We ran r2SCAN on Hf2Sn2O (space group P-3m1) (remark: without LO-TO splitting) and found that its highest-frequency Γ mode without LO–TO splitting is 363 cm-1.

We ran HSE06 on β-molybdenum monoboride (+0.5% biaxial strain in the (010) plane) (remark: without LO-TO splitting) and found that its highest-frequency Γ mode without LO–TO splitting is 678 cm-1.